Computed values

4H-SiC in P63mc, Mg on Si's site next to Ti on Si's site, 4H polytype, charge 0, spin 1, on the quasi-cubic site of Si and the quasi-cubic site of Si, about C1 symmetry, nucleus: Si with 4 C at 1.86 to 1.88 Å, 1.86 Å from the atom with the most spin / r2SCAN on HSE06 geometries (remark: the ground state is unsure) / integrated spin magnetization in the atom's Voronoi volume 0.001 electrons
baddeleyite-type HfO$_{2}$, Pb replacing Hf, charge -1, spin 1/2, about C1 symmetry, nucleus: Pb with 7 O at 2.16 to 2.46 Å, part of the defect and with the most spin / DD-PBE0 on HSE06 geometries (remark: this charge is never the stable one) / integrated spin magnetization in the atom's Voronoi volume 0.340 electrons
ordered Hf$_{0.5}$Zr$_{0.5}$O$_{2}$ in Pc, #7, complex formed by a vacant Hf site and W replacing Hf, polar orthorhombic phase, Hf and Zr in alternate (001) planes, charge -3, spin 1/2, about C1 symmetry, nucleus: Hf with 7 O at 2.07 to 2.21 Å, 3.75 Å from the atom with the most spin / DD-PBE0 on HSE06 geometries / integrated spin magnetization in the atom's Voronoi volume 0.002 electrons
wurtzite AlN in P6$_{3}$mc, #186, complex formed by Zr replacing Al and Ti replacing Al, charge +1, spin 1/2, about Cs symmetry, nucleus: Zr with 5 N at 2.03 to 2.87 Å, part of the defect, 3.12 Å from the atom with the most spin / r2SCAN on HSE06 geometries / integrated spin magnetization in the atom's Voronoi volume 0.075 electrons
m-ZrO$_{2}$, complex formed by Cl replacing O and Al replacing Zr, charge -1, spin 1/2, on the O site with 3 Zr at a mean 2.09 Å, about C1 symmetry, nucleus: Zr with 7 O at 2.05 to 2.30 Å, 3.29 Å from the atom with the most spin / DD-PBE0 on HSE06 geometries / integrated spin magnetization in the atom's Voronoi volume 0.044 electrons
cubic GaP, Nb replacing Ga, charge +1, spin 1/2, about D2d symmetry, nucleus: P with 3 Ga at 2.39 to 2.41 Å and 1 Nb at 2.42 Å, 2.42 Å from the atom with the most spin, mean of 4 alike / r2SCAN on HSE06 geometries / integrated spin magnetization in the atom's Voronoi volume 0.008 electrons
rutile SnO$_{2}$ in P4$_{2}$/mnm, #136, In replacing Sn, charge 0, spin 1/2, about Cs symmetry, nucleus: Sn with 6 O at 2.06 to 2.08 Å, 4.78 Å from the atom with the most spin, mean of 2 alike / PBEsol on HSE06 geometries / integrated spin magnetization in the atom's Voronoi volume -0.001 electrons
theta-Al$_{2}$O$_{3}$, complex formed by a vacant O site and Hf replacing Al, charge 0, spin 1/2, on the Al site with 6 O at a mean 1.93 Å and the O site with 3 Al at a mean 1.79 Å, about Cs symmetry, nucleus: Hf with 5 O at 2.07 to 2.27 Å, part of the defect and with the most spin / PBEsol on HSE06 geometries / integrated spin magnetization in the atom's Voronoi volume 0.441 electrons
α-quartz SiO2 in P3221, Ge on Si's site next to interstitial K, charge 0, spin 1/2, about C1 symmetry, nucleus: Si with 4 O at 1.60 to 1.65 Å, 3.3 Å from the atom with the most spin / HSE06 hybrid DFT (remark: this charge is never the stable one) / integrated spin magnetization in the atom's Voronoi volume 0.004 electrons / s-orbital spin population in the atom's PAW sphere 0.001 electrons / local p-channel spin population (PAW-sphere projection) 0.001 electrons / atomic d spin population ρ$_{d}$ (PAW sphere) 0.001 electrons
diamond-cubic Ge in Fd$\bar{3}$m, #227, substitutional Fe dopant, at the measured lattice, charge -2, spin 2, about D2d symmetry, nucleus: Ge with 4 Ge at 2.43 to 2.46 Å, 4.01 Å from the atom with the most spin, mean of 4 alike / HSE06 hybrid DFT / integrated spin magnetization in the atom's Voronoi volume 0.007 electrons / s-orbital spin population in the atom's PAW sphere 0.002 electrons / local p-channel spin population (PAW-sphere projection) 0.002 electrons
hexagonal La$_{2}$O$_{3}$, complex formed by an interstitial H atom and Ge replacing La, charge +1, spin 1/2, about Cs symmetry, nucleus: La with 7 O at 2.34 to 2.66 Å, 3.45 Å from the atom with the most spin / DD-PBE0 on HSE06 geometries (remark: this charge is never the stable one) / integrated spin magnetization in the atom's Voronoi volume 0.004 electrons
C-type Y$_{2}$O$_{3}$, complex formed by a vacant Y site and N replacing O, charge -1, spin 1/2, on the Y site with 6 O at a mean 2.28 Å, about C1 symmetry, nucleus: Y with 6 O at 2.24 to 2.33 Å, 5.0 Å from the atom with the most spin / HSE06 hybrid DFT (remark: this charge is never the stable one) / integrated spin magnetization in the atom's Voronoi volume 0.001 electrons / local p-channel spin population (PAW-sphere projection) 0.001 electrons / atomic d spin population ρ$_{d}$ (PAW sphere) 0.001 electrons
sinoite (Si$_{2}$N$_{2}$O), complex formed by an O-on-N antisite and C replacing N, charge +1, spin 1/2, about C1 symmetry, nucleus: Si with 1 O at 1.61 Å, 2 N at 1.72 to 1.73 Å and 1 C at 1.81 Å, 1.81 Å from the atom with the most spin / HSE06 hybrid DFT / integrated spin magnetization in the atom's Voronoi volume 0.012 electrons / s-orbital spin population in the atom's PAW sphere -0.004 electrons / local p-channel spin population (PAW-sphere projection) -0.006 electrons / atomic d spin population ρ$_{d}$ (PAW sphere) 0.007 electrons
diamond cubic Si, complex formed by a substitutional S dopant and a substitutional Bi dopant, charge 0, spin 1/2, about Cs symmetry, nucleus: Si with 4 Si at 2.36 to 2.37 Å, 5.85 Å from the atom with the most spin, mean of 2 alike / r2SCAN on HSE06 geometries (remark: probably depends on the cell's size) / integrated spin magnetization in the atom's Voronoi volume 0.010 electrons
C in Fd-3m, Al on C's site next to a vacancy of C, charge 0, spin 1/2, about Cs symmetry, nucleus: C with 4 C at 1.53 to 1.54 Å, 5.17 Å from the atom with the most spin, mean of 2 alike / r2SCAN on HSE06 geometries / integrated spin magnetization in the atom's Voronoi volume 0.008 electrons